Task: estimate the GGA-PBEsol result for ScGaO3 (space group R3c).
Answer: ΔE_f -2.8 eV/atom

Q: What does GGA-PBEsol give for Cu₂InAlO₄ (space group Imm2, #44)?
A: The maximum first-shell bond length around indium is 2.193 Å.

Task: estimate the GGA-PBE result for orthorhombic perovskite BaTiO₃ (biaxially strained by -4.5% in the (010) plane, cell otherwise fixed).
Answer: total energy per atom referenced to zero strain 62.03 meV atom⁻¹ and half-trace of the in-plane stress tensor (compression negative) -18.30 GPa

Task: estimate the HSE06@PBE result for InGa₃Al₂N₆ (space group Cm, #8).
Answer: theoretical direct gap E_g,dir 2.999 eV